Relaxed structures from a DFT study of atomic O adsorbed on Al-terminated Ni2Al3(10-11)

They can include metastable forms and reference structures, such as a clean host or a free molecule. Learned potentials proposed many of the starting structures, and made any amorphous part.

A slab (Al60Ni30O), relaxed in rev-vdW-DF2 with the first 50 atoms held:
91
Lattice="11.7163 0 0 -5.5533 10.3166 0 0 0 22.5" pbc="T T F"
Al 5.361 1.13 6
Al 1.908 3.193 6
Al -1.546 5.256 6
Al 6.716 7.32 6
Al 3.262 9.383 6
Al 2.685 0.572 6.107
Al 8.154 1.882 6.054
Al -0.769 2.635 6.107
Al 4.7 3.946 6.054
Al 7.493 4.698 6.107
Al 1.246 6.009 6.054
Al 4.039 6.762 6.107
Al -2.208 8.072 6.054
Al 0.585 8.825 6.107
Al 6.055 10.136 6.054
Ni 9.837 0.777 7.418
Ni 6.383 2.841 7.418
Ni 2.929 4.904 7.418
Ni -0.524 6.967 7.418
Ni -3.978 9.031 7.418
Ni 7.162 0.221 7.528
Ni 3.708 2.284 7.528
Ni 0.254 4.348 7.528
Ni -3.2 6.411 7.528
Ni 5.063 8.474 7.528
Al 2.598 0.427 8.839
Al -0.856 2.49 8.839
Al 7.407 4.553 8.839
Al 3.953 6.617 8.839
Al 0.499 8.68 8.839
Al 5.391 1.179 8.892
Al 8.184 1.932 8.946
Al 1.937 3.243 8.892
Al 4.73 3.995 8.946
Al -1.517 5.306 8.892
Al 1.276 6.059 8.946
Al 6.746 7.369 8.892
Al -2.178 8.122 8.946
Al 3.292 9.433 8.892
Al 6.085 10.185 8.946
Ni 7.074 0.074 10.257
Ni 3.62 2.138 10.257
Ni 0.166 4.201 10.257
Ni -3.287 6.264 10.257
Ni 4.975 8.328 10.257
Ni 0.945 1.582 10.366
Ni 9.207 3.645 10.366
Ni 5.753 5.708 10.366
Ni 2.299 7.771 10.366
Ni -1.155 9.835 10.366
Al 8.123 1.803 11.644
Al 1.183 5.933 11.636
Al -2.256 8.002 11.644
Al 6.001 10.047 11.649
Al 5.451 1.218 11.741
Al -0.853 2.514 11.704
Al 1.953 3.298 11.735
Al 4.642 3.845 11.675
Al 7.416 4.553 11.709
Al 3.97 6.656 11.721
Al 6.776 7.408 11.743
Al 0.494 8.682 11.696
Al 2.644 0.487 11.771
Al -1.505 5.349 11.793
Al 3.31 9.475 11.776
Ni 0.843 1.415 13.136
Ni 5.656 5.568 13.133
Ni 2.98 4.978 13.227
Ni 2.176 7.573 13.194
Ni -3.965 9.093 13.233
Ni 9.892 0.879 13.257
Ni 6.413 2.929 13.321
Ni 9.086 3.446 13.255
Ni -0.471 7.059 13.311
Ni -1.283 9.652 13.269
Al 4.918 1.372 14.348
Al 7.891 1.487 14.385
Al -0.652 2.721 14.444
Al 2.112 3.046 14.395
Al 1.083 5.645 14.399
Al 6.582 7.37 14.442
Al -2.444 7.739 14.408
Al 0.678 9.031 14.378
Al 7.536 4.842 14.452
Al -1.547 5.22 14.515
Al 3.998 6.734 14.536
Al 3.395 9.284 14.464
Al 5.94 10.005 14.483
Al 2.534 0.437 14.641
Al 4.651 3.949 14.559
O 1.905 10.171 15.182

A slab (Al60Ni30O), relaxed in rev-vdW-DF2 with the first 50 atoms held:
91
Lattice="11.7163 0 0 -5.5533 10.3166 0 0 0 22.5" pbc="T T F"
Al 5.361 1.13 6
Al 1.908 3.193 6
Al -1.546 5.256 6
Al 6.716 7.32 6
Al 3.262 9.383 6
Al 2.685 0.572 6.107
Al 8.154 1.882 6.054
Al -0.769 2.635 6.107
Al 4.7 3.946 6.054
Al 7.493 4.698 6.107
Al 1.246 6.009 6.054
Al 4.039 6.762 6.107
Al -2.208 8.072 6.054
Al 0.585 8.825 6.107
Al 6.055 10.136 6.054
Ni 9.837 0.777 7.418
Ni 6.383 2.841 7.418
Ni 2.929 4.904 7.418
Ni -0.524 6.967 7.418
Ni -3.978 9.031 7.418
Ni 7.162 0.221 7.528
Ni 3.708 2.284 7.528
Ni 0.254 4.348 7.528
Ni -3.2 6.411 7.528
Ni 5.063 8.474 7.528
Al 2.598 0.427 8.839
Al -0.856 2.49 8.839
Al 7.407 4.553 8.839
Al 3.953 6.617 8.839
Al 0.499 8.68 8.839
Al 5.391 1.179 8.892
Al 8.184 1.932 8.946
Al 1.937 3.243 8.892
Al 4.73 3.995 8.946
Al -1.517 5.306 8.892
Al 1.276 6.059 8.946
Al 6.746 7.369 8.892
Al -2.178 8.122 8.946
Al 3.292 9.433 8.892
Al 6.085 10.185 8.946
Ni 7.074 0.074 10.257
Ni 3.62 2.138 10.257
Ni 0.166 4.201 10.257
Ni -3.287 6.264 10.257
Ni 4.975 8.328 10.257
Ni 0.945 1.582 10.366
Ni 9.207 3.645 10.366
Ni 5.753 5.708 10.366
Ni 2.299 7.771 10.366
Ni -1.155 9.835 10.366
Al 8.118 1.801 11.647
Al 1.189 5.947 11.64
Al -2.248 8 11.64
Al -0.859 2.502 11.701
Al 1.957 3.313 11.72
Al 4.654 3.85 11.655
Al 7.418 4.559 11.704
Al 3.974 6.664 11.73
Al 6.788 7.401 11.721
Al 0.494 8.699 11.718
Al 5.995 10.027 11.702
Al 2.649 0.481 11.769
Al 5.429 1.206 11.785
Al -1.496 5.347 11.783
Al 3.312 9.484 11.782
Ni 0.865 1.442 13.086
Ni -3.953 9.098 13.148
Ni 9.086 3.444 13.235
Ni 2.981 4.987 13.235
Ni 5.643 5.535 13.176
Ni 2.195 7.596 13.221
Ni 6.439 2.914 13.285
Ni -0.478 7.068 13.293
Ni -1.313 9.642 13.315
Ni 9.958 0.846 13.351
Al 7.938 1.47 14.382
Al -0.659 2.745 14.421
Al 1.996 3.126 14.375
Al 7.539 4.837 14.427
Al 1.075 5.695 14.398
Al 6.576 7.407 14.38
Al -2.471 7.744 14.385
Al 0.708 9.008 14.427
Al 5.198 1.179 14.483
Al 4.586 3.764 14.468
Al -1.556 5.239 14.49
Al 4.027 6.719 14.532
Al 3.464 9.283 14.476
Al 2.539 0.468 14.737
Al 6.144 10.113 14.753
O 1.263 0.143 15.919
